Simulation summary

At the r2SCAN+rVV10 level, atomic N adsorbed on bare α-quartz SiO2(0001), closed by siloxane bridges (coverage 0.70 per nm²) (remark: at best metastable, as a reacted form is lower in r2SCAN+rVV10) shows an E_def(surface) of 0.00 eV, an adsorbate-surface interaction energy E_int at the adsorbed geometry of -0.07 eV, a nonlocal dispersion contribution to the adsorption energy of -0.04 eV and a ΔZPVE upon adsorption of 0.01 eV.